- dissociative attachment process e + PdOBr → O + PdBr⁻ in the gas phase: ωB97M-V//ωB97X-D3(BJ) (remark: not checked against measurements) thermochemical threshold at 0 K 0.08 eV